Li2Cu2WS4 (I-42m, no. 121) by DFT (PBE) → E_f -0.44 eV per atom
BaMn2HfO6 (R3) by DFT (PBE) → E_f -2.39 eV per atom
Li2SrTa2Te7 (I4/mmm) by DFT (PBE) → E_f -0.46 eV per atom
Nb4SSe7 (P3m1) by PBE+D3(BJ) → E_f -0.91 eV per atom
ZnMnSe2 (R3m, no. 160) by PW91 → E_f -0.51 eV per atom
Hf2Ti3CN4 (C2/m, no. 12) by DFT (PBE) (remark: doubtful: it includes the strain energy of another functional's geometry) → E_f -1.67 eV per atom
Hf2ZrC2N (P3m1) by RPBE (remark: doubtful: it includes the strain energy of another functional's geometry) → E_f -1.21 eV per atom
TlBiTe2 (R-3m, no. 166) by r2SCAN meta-GGA → E_f -0.36 eV per atom
Zn2SnHfO6 (R3, no. 146) by DFT (PBEsol) → E_f -2.18 eV per atom
Sr2HfZrO6 (P4/mmm) by r2SCAN meta-GGA → E_f -3.58 eV per atom
WNbC2 (Pmm2, no. 25) by DFT (PBEsol) → E_f -0.21 eV per atom
B5N2P3 (Imm2) by DFT (PBEsol) → E_f -0.43 eV per atom
Ca2AlTaO6 (P4/mmm, no. 123) by SevenNet-l3i5+D3(BJ) (machine-learned potential) → E_f -3.08 eV per atom
Pd8PI (P-4, no. 81) by r2SCAN meta-GGA (remark: doubtful: it includes the strain energy of another functional's geometry) → E_f -0.16 eV per atom
Mg2CdZn2Se5 (Imm2) by r2SCAN meta-GGA → E_f -1.07 eV per atom
Ta2WTiSi4 (Pmm2, no. 25) by DFT (PBEsol) (remark: doubtful: it includes the strain energy of another functional's geometry) → E_f -0.34 eV per atom